ordered Mg₀.₅Zn₀.₅SnO₃ (#146)
functional: PET-OMAD-S (machine-learned potential)
remark: without LO-TO splitting
highest zone-center phonon: 605 cm-1

ordered CdS₀.₅Se₀.₅ (#156)
functional: PBEsol
elastic constant C33: 90.35 GPa
elastic constant C44: 14.14 GPa

zinc-blende SiGe (F-43m)
functional: PBEsol
formation energy: 0.0 eV/atom

ordered Sc₀.₂₅In₀.₂₅Al₀.₅N (#156)
functional: r²SCAN
lowest optical phonon at the zone centre (negative if imaginary): 77.08 cm⁻¹
mean electronic relative permittivity: 5.427
long-wavelength refractive index (mean over directions): 2.330